## NbRuTaV (Imma)
r2SCAN meta-GGA results
mean bond length at the V site for 8-fold coordination: 2.725 angstrom

## Ta6V2CrCo3 (Immm)
r2SCAN meta-GGA results
remark: doubtful
mean bond length at the V site for 8-fold coordination: 2.686 angstrom

## MoTe₆TiV (Cm)
r2SCAN+rVV10 results
mean bond length at the V site for 8-fold coordination: 2.804 angstrom
mean bond length at the Ti site for 8-fold coordination: 2.939 angstrom